Computed values

r2SCANh gives strontium metatantalate (SrTa2O6) (P-31m, trigonal) (remark: without LO-TO splitting) an ω_max(Γ) of 780 cm-1.